{"compound": "β-Si₃N₄(0001) with 6.0 F and 6.0 NH per nm²", "system": "C atom (in C2H5; bonded to 3 H and C) of reacted AlEt3 (split into C4H10AlF (with F from the slab, on F) and C2H5 (on Si)), surface coverage 0.67 nm⁻²", "method": "r2SCAN on r2SCAN+rVV10 geometries", "remark": "other products may be lower", "Bader charge of C (ground state) [e]": 0.01, "Bader charge of C (with the core hole, counting its charge) [e]": -1.09, "adsorbate's gain of Bader electrons with the core hole (which overstates the charge transfer)": 0.15}
{"compound": "oxygen vacancy near the GeO₂/Ge(001) interface", "system": "depth 4.1 Å in a-GeO₂ from interface 1, site with 2 Ge bonds, Fermi level at the Ge valence-band maximum, referenced to O₂ molecules", "method": "HISS", "remark": "one site in one model; not checked against measurements", "formation energy (charge 0) [eV]": 3.49}
{"compound": "monoclinic HfO2", "space_group": "P21/c", "system": "Mg on Hf's site next to interstitial Cu, charge 0, spin 1/2, about C1 symmetry, nucleus: O with 1 Cu at 1.91 Å, 2 Hf at 2.07 to 2.16 Å and 1 Mg at 2.14 Å, 1.91 Å from the atom with the most spin", "method": "r2SCAN on HSE06 geometries", "quadrupole coupling eQVzz/h of ¹⁷O [MHz]": -3.66, "net spin on the atom (in its Voronoi cell) [electrons]": 0.099}
{"compound": "reaction H2* → 2 H* on Al-terminated γ-TiAl(110) precovered with 13.9 N per nm²", "system": "supercell area of 1.37 nm²", "method": "harmonic transition-state theory on optB88-vdW//rev-vdW-DF2", "remark": "the same calculation in rev-vdW-DF2 missed its lab check on clean surfaces' barriers; the surface itself rearranges; the layer rearranges into a lower form than its reference; an adsorbed state may be short-lived; the layer has a lower arrangement that the search missed; counts from the reactant's rearranged layer; the top may be too high, as its layer is in a higher form than the reactant's; may include a further rebuilding of the surface; a lower path may have been missed", "log10 of the forward rate constant in s⁻¹ (200 °C)": 7.3, "log10 of the forward rate constant in s⁻¹ (300 °C)": 8.2, "log10 of the forward rate constant in s⁻¹ (400 °C)": 8.8}
{"compound": "ZrSiO₄", "space_group": "No. 141", "system": "Y_Zr–N_O center, charge 0, spin 1, about Cs symmetry, nucleus: O with 1 Si at 1.60 Å and 2 Zr at 2.14 to 2.28 Å, 2.7 Å from the atom with the most spin, mean of 2 alike", "method": "r2SCAN on HSE06 geometries", "net spin on the atom (in its Voronoi cell) [electrons]": 0.038}
{"compound": "Al", "space_group": "No. 225", "system": "kink in the A-type step on the (111) surface, vicinal (15 13 23), no reconstruction, kink-kink distance 12.8 Å, terrace width 9.3 Å, mean for Al atoms with CN = 10 (r_cut = 3.41 Å)", "method": "PBEsol", "outward displacement from the bulk site (normal to the vicinal surface) [Å]": 0.15, "mean change in its bond lengths from the bulk [%]": 0.9}
{"compound": "Ge(111) surface with each topmost Ge atom bonded to one H atom", "system": "etch step (*Ge)3GeCl + HCl(g) → (*Ge)2GeCl2 + *GeH (HCl breaking the Ge-Ge back bond), cell area 1.25 nm²", "method": "transition-state theory on HSE06-D3(BJ)//r2SCAN+rVV10", "remark": "r2SCAN+rVV10 missed its lab check on barriers", "log10 of the rate of crossing the barrier in s⁻¹ (from the gas at 1 Torr, per free site, 25 °C)": -29.0, "log10 of the rate of crossing the barrier in s⁻¹ (from the gas at 1 Torr, per free site, 250 °C)": -15.3, "log10 of the rate of crossing the barrier in s⁻¹ (from the gas at 1 Torr, per free site, 600 °C)": -7.9, "log10 of the rate constant of crossing the barrier in s⁻¹ (from the adsorbed state, 25 °C)": -23.8, "log10 of the rate constant of crossing the barrier in s⁻¹ (from the adsorbed state, 250 °C)": -8.5, "log10 of the rate constant of crossing the barrier in s⁻¹ (from the adsorbed state, 600 °C)": -0.3}
{"compound": "gaseous B(NH3)", "system": "name: ammineboron", "method": "binary-encounter-Bethe (BEB) theory on G0W0 levels//ωB97X-D3(BJ)", "remark": "this method missed its lab check", "peak total electron-impact ionization cross section [Å²]": 6.65}
{"compound": "wet-etch step in which aqueous NH₂O⁻ breaks the SiH₂-Si bond on a Si(100)-like edge of the H-capped Si10 cage", "system": "explicit solvation by 3 further H2O, 1 mol dm⁻³ etchant, by an associative mechanism", "method": "r2SCAN-D4/SMD//B3LYP-D4", "remark": "this method missed its lab check", "Gibbs energy of the reactant complex relative to the separated reactants (25 °C) [kJ/mol]": 25.2, "Gibbs energy of the first transition state relative to the separated reactants (Si-O forms, 25 °C) [kJ/mol]": 26.5, "Gibbs energy of the first intermediate relative to the separated reactants (adduct, 25 °C) [kJ/mol]": 3.2, "Gibbs energy of the second transition state relative to the separated reactants (Si-Si breaks, 25 °C) [kJ/mol]": 48.4, "Gibbs energy of the second intermediate relative to the separated reactants (with the bond broken and a new group on the center, 25 °C) [kJ/mol]": 16.5, "Gibbs energy of the third intermediate relative to the separated reactants (with the bond broken and a new group on the center, 25 °C) [kJ/mol]": 52.3}
{"compound": "Ru2Si", "space_group": "Pnma", "system": "interstitial N next to a vacancy of Ru, vacancy on the 4c Ru site whose nearest neighbor is Si at 2.44 Å, in a hole beside the vacant site", "method": "PBEsol + defect scattering theory", "remark": "not checked against measurements", "residual resistivity in the dilute limit (averaged over directions) [μΩ cm per at.%]": 66.5}
{"compound": "the reaction Rh(CH2CHCH2)3* → Rh(CH2CHCH2)2(CH2CHCH)* + H* on Rh(100)", "method": "harmonic transition-state theory on optB88-vdW//rev-vdW-DF2", "remark": "the same calculation in rev-vdW-DF2 missed its lab check on barriers; a bond is so stretched that an adsorbate may be little more than its pieces; it probably has a faster way to split", "log10 of the forward rate constant in s⁻¹ (200 °C)": 11.2, "log10 of the forward rate constant in s⁻¹ (300 °C)": 11.6, "log10 of the forward rate constant in s⁻¹ (400 °C)": 11.8, "log10 of the backward rate constant in s⁻¹ (300 °C, per site at unit coverages)": 6.6}
{"compound": "hydroxylated α-cristobalite SiO₂(101) (single silanols, 4.9 OH/nm²)", "system": "band of the C-C stretch of CH bonded to two C and Ru (mixed with the bend of CH bonded to two C and Ru; scissor of CH2 bonded to two C; the higher in wavenumber of 2 such; one mode per cell) at the reacting site after the step Ru(chd)(CO)3 → Ru(chd)(CO)2* + CO (chd = 1,3-cyclohexadiene), 1.6 nm² surface cell", "method": "r2SCAN+rVV10", "remark": "not checked against measurements; the product may have lower forms", "infrared intensity (per cell, field normal to the surface) [km/mol]": 0.4}
{"compound": "SiH₂CH₃* dissociation into CH₃* and SiH₂* on the Si/Ti-terminated Ti₅Si₃(0001) surface", "method": "harmonic transition-state theory on r2SCAN+rVV10//rev-vdW-DF2", "remark": "the same calculation in rev-vdW-DF2 missed its lab check on barriers; run without spin, with rev-vdW-DF2's change with spin added; the program warned about an electronic state", "log10 of the forward rate constant in s⁻¹ (200 °C)": -2.5, "log10 of the forward rate constant in s⁻¹ (300 °C)": 0.4, "log10 of the forward rate constant in s⁻¹ (400 °C)": 2.4, "log10 of the backward rate constant in s⁻¹ (300 °C, per site at unit coverages)": -0.9}
{"compound": "amorphous In-Ga oxide (In:Ga = 2:1)", "system": "O atom (bonded to 2 In and 1 Ga; 2.63 Å from the defect) at an O vacancy holding one H (charge -1; as H on metal; the missing O was bonded to 4 In; nearest metals In at 2.0 Å, In at 2.2 Å, In at 2.4 Å, In at 2.6 Å and Ga at 3.4 Å)", "method": "LAK on r2SCAN geometries", "remark": "such values missed their lab check; a learned potential made the glass; it may ionize in a larger cell; metals trap two of the electrons, and in HSE06 such forms are almost never as stable as charge +1; includes a lasting rearrangement of the glass", "quadrupole coupling C_Q of ¹⁷O [MHz]": 4.30}
{"compound": "diffusion of the pair of substitutional C and a vacancy on N sites along the (10-12) twin boundary in WC-type TaN", "method": "PBEsol", "remark": "not checked against measurements", "migration barrier (along [1-210]) [eV]": 3.47, "migration barrier (along [10-1-1]) [eV]": 4.20, "migration barrier in the easiest direction minus the bulk's [eV]": -0.61, "migration barrier in the easiest direction minus the bulk's, plus the segregation energy [eV]": -2.18}
{"compound": "gas-phase dissociative ionization e⁻ + NbF4(OiPr) → NbF4 + OiPr⁺ (rearranged) + 2 e⁻", "method": "r2SCAN-D4//ωB97X-D3(BJ)", "remark": "not checked against measurements", "thermochemical threshold energy at 0 K [eV]": 9.75}
{"compound": "bare α-Al2O3(0001)", "system": "ordered monolayer of the carboxylic acid C5H10O2 (R-COOH → RCOO* + H*, R = butyl, H* on a surface anion), 3.41 molecules per nm², 2 per cell", "method": "r2SCAN+rVV10 on rev-vdW-DF2 geometries", "remark": "this kind of calculation missed its lab check; such changes were mostly too negative", "change in work function on coating (the step in the vacuum level, with no band bending) [eV]": -0.67}
{"compound": "HfZrO₄", "space_group": "No. 7", "system": "W_Hf–Al_Zr center, polar orthorhombic phase, Hf and Zr in alternate (001) planes, charge +1, atom: O with 1 W at 1.88 Å, 1 Zr at 2.11 Å and 1 Hf at 2.24 Å, 1.9 Å from the defect", "method": "HSE06 ΔSCF on r2SCAN geometries", "remark": "such values missed their lab check", "core-level O 1s binding-energy shift (relative to the same site in the perfect crystal) [eV]": 0.44, "core-level O 1s binding-energy shift (relative to the mean over O's sites in the perfect crystal) [eV]": 0.67}
{"compound": "NH₂NH on the cymene-covered Ru(101̄5) surface (0.6 cymene nm⁻²)", "system": "1.69 nm² cell, cymene: p-cymene", "method": "r2SCAN+rVV10//rev-vdW-DF2", "remark": "the same calculation in rev-vdW-DF2 missed its lab check on clean surfaces; the search may have missed a lower arrangement of the layer", "formation energy (against NH3(g) and H2(g)) [eV]": 0.27}
{"compound": "metathesis reaction NbI₅ + Al(C₂H₅)₃ → Nb(C₂H₅)I₄ + Al(C₂H₅)₂I in the gas phase", "method": "PW6B95-D3(BJ)//ωB97X-D3(BJ)", "remark": "not checked against measurements; one step's saddle wasn't found in DFT", "transition-state enthalpy at 298 K (relative to the separated reactants, singlet path, step 1 of 2) [kJ/mol]": -40.8}
{"compound": "SiC", "space_group": "P63mc", "system": "P on C's site at the Si core of the basal 90° Shockley partial, 4H polytype, Burgers vector 1/3⟨1-100⟩, line along ⟨11-20⟩, glide plane (0001), core structure: glide set, with the double-period reconstruction, one defect per 12.3 Å of line", "method": "r2SCAN", "remark": "this method missed its lab check in Si", "binding energy to the dislocation (positive if they attract, Fermi level 0.48 eV above the valence band) [eV]": 1.65, "binding energy to the dislocation (positive if they attract, Fermi level 2.4 eV above the valence band) [eV]": 1.65}
{"compound": "NH2NH adsorbed on Mo(321) precovered with 10.8 F per nm²", "system": "1.11 nm² cell", "method": "optB88-vdW//rev-vdW-DF2", "remark": "the same calculation in rev-vdW-DF2 missed its lab check on clean surfaces", "formation energy (against NH3(g) and H2(g)) [eV]": 0.43, "change in adsorption energy from the clean surface (positive if weaker) [eV]": 0.80}
{"compound": "undercoordinated Si atom with three O neighbours near the interface in model 4 of SiO₂ on Si(001)", "system": "3.3 Å into the amorphous SiO2 from interface 1, total charge 0, reaction: Si• + H2O → Si-OH + H", "method": "r2SCAN + harmonic transition-state theory", "remark": "one path at one site in one model; the bonds that change differ from those named; a higher saddle may be missing; only one step of a longer route, starting from an intermediate; only H's modes are counted; no tunnelling; not checked against measurements", "kinetic isotope effect on the reverse rate, hydrogen over deuterium (at 125 °C)": 1.4, "kinetic isotope effect on the reverse rate, hydrogen over deuterium (at 400 °C)": 1.4}
{"compound": "amorphous Ga-Zn oxide (Ga:Zn = 1:1)", "system": "O atom (bonded to 1 Ga and 2 Zn; 3.21 Å from the defect) at interstitial H (charge -1; as H on metal; nearest metals Ga at 1.6 Å, Zn at 1.7 Å, Zn at 2.7 Å, Ga at 2.7 Å and Ga at 3.2 Å)", "method": "HSE06 on r2SCAN geometries", "remark": "such values missed their lab check; a learned potential made the glass; usually not the lowest form at this charge; includes a lasting rearrangement of the glass", "quadrupole coupling C_Q of ¹⁷O [MHz]": 5.78}
{"compound": "monoclinic ZrO2", "space_group": "P21/c", "system": "Ga on Zr's site next to a vacancy of O, charge 0, spin 1/2, on the O site with 3 Zr at a mean 2.09 Å, about C1 symmetry, nucleus: Ga with 5 O at 1.91 to 2.10 Å, part of the defect, 4.29 Å from the atom with the most spin", "method": "HSE06", "remark": "this charge is never the stable one; the isotropic part lacks core polarization", "principal ⁶⁹Ga hyperfine value (smallest in size) [MHz]": 392, "principal ⁶⁹Ga hyperfine value (middle in size) [MHz]": 393, "principal ⁶⁹Ga hyperfine value (largest in size) [MHz]": 425}
{"compound": "cubic GaP", "system": "Si_Ga–O_P center, charge 0, atom: Si with 1 O at 1.62 Å and 3 P at 2.26 to 2.37 Å, part of the defect", "method": "PBEsol ΔSCF on r2SCAN geometries", "remark": "such values missed their lab check; one k-point can split like atoms by about 0.3 eV; the frozen core may make Si's shifts 10 to 20% too large", "core-level Si 2p binding-energy shift (relative to Si on Ga's site at charge +1) [eV]": -0.16}
{"compound": "cubic Y2O3", "space_group": "Ia-3", "system": "F on O's site next to Ge on Y's site, in its lowest form at each charge", "method": "DD-r2SCAN", "remark": "not checked against measurements", "lowest principal value of the elastic dipole (positive if it expands the crystal) (charge 0) [eV]": 3.0, "middle principal value of the elastic dipole (positive if it expands the crystal) (charge 0) [eV]": 3.8, "highest principal value of the elastic dipole (positive if it expands the crystal) (charge 0) [eV]": 7.5}
{"compound": "H₂SO₅-induced oxidation in water of the Ge–Si linkage in a GeH(SiH₃)(OH)–SiH₃ cluster representing SiGe", "system": "3 more explicit waters, c(etchant) = 1 mol/L, etchant preassembled, oxidation in one step", "method": "ωB97M-V/C-PCM//B3LYP-D4", "remark": "this method missed its lab check", "Gibbs energy of the reactant complex relative to the separated reactants (25 °C) [kJ/mol]": -0.6, "Gibbs energy of the transition state relative to the separated reactants (Ge-O forms, Si-O forms, Ge-Si breaks, O-O breaks and 3 H transfers, 25 °C) [kJ/mol]": 85.7, "Gibbs energy of the product complex relative to the separated reactants (25 °C) [kJ/mol]": -447.3}
{"compound": "O/CoSi₂(111) (Si-Co-Si trilayer termination) at 3.6 O nm⁻², from the clean surface", "system": "reaction 1/2 O2(g) → O(surface), 1.10 nm² supercell", "method": "RPBE//r2SCAN+rVV10", "remark": "not checked against measurements; a rebuilt layer, which a real surface needn't reach", "mean reaction energy (from zero up to this coverage) [eV]": -3.12, "mean reaction energy (from 0.9 per nm² up to this coverage) [eV]": -3.43}
{"compound": "Mo₃Al", "space_group": "No. 223", "system": "Ti_Al defect", "method": "r2SCAN", "Bader charge of Ti [e]": 1.21, "magnetic moment of Ti [μB]": 0, "relaxation volume [Å³]": 2.9, "shortest Ti-Mo distance [Å]": 2.78}
{"compound": "HfN", "space_group": "Fm-3m", "system": "dissolved Fe, rich limits set by the pure elements or spontaneous vacancies, ignoring other compounds", "method": "RPBE on r2SCAN geometries", "remark": "the same calculation in r2SCAN missed its lab check", "equilibrium activation energy of diffusion by Hf vacancies, from its most stable site (Hf-rich) [eV]": 3.58, "equilibrium activation energy of diffusion by N vacancies, from its most stable site (Hf-rich) [eV]": 2.72, "equilibrium activation energy of diffusion by Hf vacancies, from its most stable site (N-rich) [eV]": 2.82, "equilibrium activation energy of diffusion by N vacancies, from its most stable site (N-rich) [eV]": 5.02}
{"compound": "beta-Ga2O3", "space_group": "C2/m", "system": "Be on Ga's site next to S on O's site, in its lowest form at each charge", "method": "r2SCAN", "remark": "not checked against measurements", "lowest principal value of the elastic dipole (positive if it expands the crystal) (charge +1, Fermi level at the valence band top) [eV]": -7.7, "middle principal value of the elastic dipole (positive if it expands the crystal) (charge +1, Fermi level at the valence band top) [eV]": 4.1, "highest principal value of the elastic dipole (positive if it expands the crystal) (charge +1, Fermi level at the valence band top) [eV]": 12.0}